DFT results

Within r2SCAN-D4//ωB97X-D3(BJ), gaseous Bi(OMe) (name: methoxobismuth) (remark: the singlet is spin-contaminated, so the true gap is probably about twice this) is found to have a relative electronic energy of the singlet (triplet = 0) of 0.28 eV.

Within CCSD(T)//ωB97X-D3(BJ), the gas-phase insertion SiCl4 + SiF2 → SiCl3SiClF2 (remark: the same calculation in ωB97M-V missed its lab check on activation energies) is found to have an enthalpy barrier at 298 K with respect to the free reactants on the singlet potential energy surface of 79.0 kJ mol⁻¹.

Within r2SCAN+rVV10, a free-standing (001) slab of tetragonal (P42/nmc) Hf0.5Zr0.5O2 with 12 cation layers (clean slab, Hf and Zr on alternating planes, indexed to a 3.6 × 3.6 × 5.2 Å bulk cell) (remark: not checked against measurements) is found to have an avg. bond length of surface O (CN = 2) of 2.02 Å, an average net atomic charge (Bader) of surface oxygen with 2 cation neighbors of -1.26 e, an avg. bond length of surface O (CN = 4) of 2.24 Å and an average net atomic charge (Bader) of surface oxygen with 4 cation neighbors of -1.33 e.

Within ωB97X-D3(BJ), the homogeneous gas reaction in which ZrF4 and Al(CH3)2Cl swap ligands to yield ZrClF3 and Al(CH3)2F is found to have a Zr-Cl bond length in the first product (bond formed by the reaction) of 2.34 Å, a Mayer bond order of the first product's new zirconium–chlorine bond of 1.04, a q_Hirshfeld(Zr) in product 1 of 0.96 e, an Al–F internuclear separation for the new bond in the second-listed product of 1.67 Å, a Mayer bond order of the new Al-F bond in the second product of 1.06 and a charge on the aluminum centre in the second product by Hirshfeld partitioning of 0.65 e.

Within B2GP-PLYP-D3(BJ)//ωB97X-D3(BJ), the gas-phase ion-pair formation e⁻ + GeMeI3 → GeMeI2⁺ + I⁻ + e⁻ (remark: not checked against measurements) is found to have a thermochemical threshold at 0 K of 6.87 eV.

the reaction Ni(CH2CHCH2)* → Ni(CH2CHCH)* + H* on Al/Ni-terminated NiAl(110) precovered with 12.8 Al per nm² (0.94 nm² cell) was studied in rev-vdW-DF2 (remark: this method missed its lab check on clean surfaces' barriers; the barrier may be too high, as the path starts above the reactants' lowest state; the surface itself rearranges; the barrier may be too low, as DFT didn't follow the whole path), where its forward activation barrier from the adsorbed reactant equals 1.87 eV and its reverse activation energy relative to the separately adsorbed products equals 1.15 eV.

the gas-phase silylation Si(OCH3)4 + Si2H6 → CH3OSi(OCH3)(SiH3)OCH3 + SiH3OCH3 was studied in PW6B95-D3(BJ)//ωB97X-D3(BJ) (remark: not checked against measurements), where its enthalpy barrier at 298 K with respect to the free reactants on the singlet potential energy surface equals 164.3 kJ mol⁻¹.

the reaction Rh(acac)(CO)2* → Rh(CH3C(O)CHC(CH2)O)(CO)2* + H* on Rh(111) precovered with 5.1 O per nm² (1.57 nm² cell, acac: acetylacetonate) was studied in harmonic transition-state theory on r2SCAN+rVV10//rev-vdW-DF2 (remark: the same calculation in rev-vdW-DF2 missed its lab check on clean surfaces' barriers; the slab's lower magnetic state isn't used; may be too fast, as any rise to the separated fragments isn't counted), where its log10 k_fwd (s⁻¹) at 200 °C equals 9.7, its log10 k_fwd (s⁻¹) at 300 °C equals 10.2, its log10 k_fwd (s⁻¹) at 400 °C equals 10.5 and its log10 γ (reaction probability per gas-phase collision with the surface, no blocking by the layer, 300 °C) equals 0.0.

Ta on Si's site in 4H-SiC (space group P63mc) (4H polytype, quasi-cubic (k) Si site, charge +1, no free-carrier scattering, 1e20 defects/cm³, averaged over directions) was studied in PBEsol (partly with r2SCAN force constants) + T-matrix and Boltzmann transport (remark: the same calculation in r2SCAN missed its lab check on dopants that give free carriers; the defect's scattering is probably a little low; from a small supercell, whose images affect the defect strongly), where its phonon heat conductivity at a temperature of 200 K equals 169 W/mK, its phonon heat conductivity at a temperature of 400 K equals 101 W/mK and its phonon heat conductivity at a temperature of 600 K equals 74.1 W/mK.

Within RPBE, GB diffusion of In in the Σ5 (210)[001] symmetric tilt GB of fcc Cu (remark: the same calculation in r2SCAN missed its lab check) is found to have a relative energy of substitutional In, referenced to the most stable In state there of 0.08 eV, an excess energy of the In_Cu–V_Cu defect complex over the most favorable In state there of 0.00 eV and an energy of the In interstitial/interstitialcy relative to the lowest-energy In configuration there of 0.33 eV.

Within r2SCAN+rVV10, GaN (wurtzite), Ca content 12.5% and Ti content 12.5% of cation sites (0 GPa, Ga36Ca6Ti6N48 quasirandom supercell, single configuration) (remark: not checked against measurements) is found to have a static dielectric constant perpendicular to c at fixed strain of 11.22 and a clamped static relative permittivity along the c axis of 12.84.

the gas-phase reaction Al(C2H5)Br2 → AlHBr2 + C2H4 was studied in PBE0-D3(BJ) (remark: the same calculation in ωB97M-V missed its lab check on main-group barriers), where its activation enthalpy ΔH‡ at 298 K, one step equals 145.5 kJ mol⁻¹ and its one-step entropy of activation (298 K, 1 bar) equals -19 J/(mol K).